Formula & Space group & Case & Functional & Mean density of states in a window of roughly ±0.4 eV centred on EF [states/eV per atom] \\
\hline
GaAlNAs & Pmm2 & Si dopant on a Ga site (SiGa), 25% Si & MS2 & 0.130 \\
Li3Ag & Fm-3m & neutral H interstitial (H_{i}), 32-atom cell & optB86b-vdW & 0.345 \\